Compound	Symmetry	System	Theory	Remark	Fermi contact hyperfine parameter a of ¹¹⁵In [MHz]	Anisotropic ¹¹⁵In hyperfine interaction constant b (A∥ = a + 2b) [MHz]
bixbyite indium oxide	Ia-3, No. 206	iron on the indium site, charge 0, spin 5/2, on the In site with 6 O at a mean 2.19 Å, about C2 symmetry, nucleus: In with 6 O at 2.17 to 2.21 Å, 3.8 Å from the atom with the most spin, mean of 2 alike	HSE06	the isotropic part lacks core polarization	3.04	0.62